Compound  System  Functional  Longest C-F bond length in the adsorbate [Å]
Rh(hfac)(CO)2 adsorbed on Rh(211) precovered with 5.6 CO per nm²  1.78 nm² cell, hfac: hexafluoroacetylacetonate  rev-vdW-DF2  1.36